{"compound": "amorphous HfO2 with a surface OH density of 6.7 nm⁻²", "system": "F atom (bonded to Si; accepting an H bond from O) of intact adsorbed SiF2, surface coverage 0.84 nm⁻²", "method": "r²SCAN+rVV10", "remark": "one small patch, and a learned potential made the glass", "bond length F-Si [Å]": 1.66, "hydrogen-bond length from H to its acceptor (accepted from O) [Å]": 1.88, "height above the adsorbate-free surface's top heavy atom [Å]": 1.3}
{"compound": "zinc blende Si0.5Ge0.5", "space_group": "F-43m", "system": "P_Si-F_i associate, ordered alloy host, Cs-symmetric defect with charge 0", "method": "PBEsol at r²SCAN's lattice", "bond length F-Si (at the defect, 64-site cell, one k-point) [Å]": 1.843, "mean distance from P to 4 Ge neighbours (for the defect's P, 64-site cell, one k-point) [Å]": 2.426}